Computed values

HISS predicts that C on O's site near the interface of amorphous SiO2 on amorphous InGaZnO4 (model 2) (2.0 Å into the amorphous InGaZnO4 from interface 1) (remark: one site in one model; a metastable level in HSE06; the glass itself may hold the carrier; a nearby site is lower; a lower state of another sort isn't counted; includes a wider rearrangement of the stack; the same calculation in HSE06 missed its lab check) has a thermodynamic transition level ε(+2/+1) relative to the valence band maximum of amorphous InGaZnO4 of 2.95 eV.
HSE06 gives W on Ga's site with added H near the interface of amorphous Al2O3 on amorphous InGaZnO4 (0.5 Å into the amorphous InGaZnO4 from interface 1) (remark: one site in one model; one charge is only metastable; the glass itself may hold the carrier; the passivant doesn't stay bonded at the defect; includes a wider rearrangement of the stack; this method missed its lab check) a thermodynamic transition level ε(+4/+2) relative to the valence band maximum of amorphous InGaZnO4 of 3.01 eV.